Simulation summary

Task: estimate the strained cells' levels (r2SCAN, without spin-orbit coupling) result for InGaAs₂ in #122 (temperature: 300, bands: hse06, carriers: holes, doping: 19).
Answer: deformation potential constant for holes 1.8 eV

Task: estimate the strained cells' levels (r2SCAN, without spin-orbit coupling) result for Ag₄CdSi₂Te₇ in #5 (temperature: 600, bands: hse06, carriers: holes, doping: 19).
Answer: deformation potential constant for holes 2.1 eV

Task: estimate the strained cells' levels (r2SCAN, without spin-orbit coupling) result for LiCuAsP₃ in #4 (temperature: 600, bands: hse06, carriers: holes, doping: 19).
Answer: deformation potential constant for holes 1.7 eV

Task: estimate the strained cells' levels (r2SCAN, without spin-orbit coupling) result for BiSbTe₃ in #11 (temperature: 600, bands: hse06, carriers: holes, doping: 19).
Answer: deformation potential constant for holes 5.0 eV

Q: What does strained cells' levels (r2SCAN, without spin-orbit coupling) give for CdSb2 in Pna21?
A: The deformation potential constant for holes is 1.0 eV.

Q: What does strained cells' levels (r2SCAN, without spin-orbit coupling) give for LiCu₂TaTe₄ in #111 (temperature: 600, bands: hse06, carriers: holes, doping: 19)?
A: The deformation potential constant for holes is 1.5 eV.

Q: What does strained cells' levels (r2SCAN, without spin-orbit coupling) give for Zn₂AuAlTe₄ in #121 (temperature: 600, bands: hse06, carriers: holes, doping: 19)?
A: The deformation potential constant for holes is 1.7 eV.

Q: What does strained cells' levels (r2SCAN, without spin-orbit coupling) give for Si₁₉C₄ in #218 (temperature: 900, bands: hse06, carriers: holes, doping: 19)?
A: The deformation potential constant for holes is 1.0 eV.

Task: estimate the strained cells' levels (r2SCAN, without spin-orbit coupling) result for CuHgZnGaTe4 in I-4 (temperature: 900, bands: hse06, carriers: holes, doping: 19).
Answer: deformation potential constant for holes 2.4 eV

Task: estimate the strained cells' levels (r2SCAN, without spin-orbit coupling) result for Li₂HfTiIr₂GeSi in #160 (temperature: 900, bands: hse06, carriers: holes, doping: 19).
Answer: deformation potential constant for holes 1.6 eV

Q: What does strained cells' levels (r2SCAN, without spin-orbit coupling) give for half-Heusler TiCoSb?
A: The deformation potential constant for holes is 1.6 eV.

Task: estimate the strained cells' levels (r2SCAN, without spin-orbit coupling) result for Cu₂AuVSe₄ in #112.
Answer: deformation potential constant for holes 0.8 eV

Task: estimate the strained cells' levels (r2SCAN, without spin-orbit coupling) result for AuS in #14 (temperature: 600, bands: hse06, carriers: holes, doping: 19).
Answer: deformation potential constant for holes 2.1 eV

Q: What does strained cells' levels (r2SCAN, without spin-orbit coupling) give for Y₄NiRh₃BiTe₃ in #160 (temperature: 600, bands: hse06, carriers: holes, doping: 19)?
A: The deformation potential constant for holes is 2.6 eV.

Task: estimate the strained cells' levels (r2SCAN, without spin-orbit coupling) result for Cs3Sb2Br9 in P-3m1 (temperature: 300, bands: hse06, carriers: holes, doping: 19).
Answer: deformation potential constant for holes 1.6 eV

Task: estimate the strained cells' levels (r2SCAN, without spin-orbit coupling) result for La₃Cu₃Bi₄ in #220 (temperature: 900, bands: hse06, carriers: holes, doping: 19).
Answer: deformation potential constant for holes 1.4 eV